According to DFT (PBEsol), ZrTiSi2 (space group Pmmm) (at 12 GPa) has a density of states N(E) averaged over approximately E$_{F}$ ± 0.2 eV of 0.482 states/eV per atom and an average v$_{F}$ of 5.175 10⁵ m/s.
According to PET-OMAD-S (machine-learned potential), tetragonal AlInN$_{2}$ (aluminum indium nitride) (space group No. 129) has a mean atomic volume of 10.6 A^3/atom.
According to MACE-MPA-0 (machine-learned potential), Ca3NP (space group Pm-3m) has a Hill-averaged shear modulus G$_{H}$ of 47.95 GPa, a Hill-averaged Young's modulus of 116.9 GPa, an elastic stiffness coefficient c$_{11}$ of 134.0 GPa, an elastic stiffness coefficient c$_{12}$ of 36.79 GPa, an elastic stiffness coefficient c$_{44}$ of 47.52 GPa and a VRH Poisson's ratio of 0.218.
According to SevenNet-l3i5 (machine-learned potential), HfRh3 (space group Pm-3m) (-2.4% biaxial strain in the (001) plane) (remark: without LO-TO splitting) has an ω$_{max}$(Γ) of 197 1/cm.
At the MACE-MPA-0 (machine-learned potential) level, hexagonal Rb$_{4}$CuPBr$_{3}$ (space group No. 187) (at p = 2 GPa) shows a mean atomic volume of 37.4 A^3/atom.
At the DFT (PBEsol) level, trigonal AlBN$_{2}$ (space group No. 156) (ε$_{biax}$ = +2% in the (0001) plane) (remark: doubtful) shows an average electron effective mass of 0.49 m_0.
At the DFT (PBE) level, AuCuSn8 (space group C222) (+0.8% uniaxial strain along [010]) shows a ΔE vs. the undeformed cell of 0.212 meV per atom and a uniaxial stress σ (positive in tension) of 0.206 GPa.
At the PBE+D3(BJ) level, hexagonal close-packed zinc (under uniaxial strain of +2% in the [0001] direction, other dimensions fixed) (remark: doubtful) shows an average v$_{F}$ of 14.56 10⁵ m/s and a ΔE vs. the undeformed cell of 2.902 meV per atom.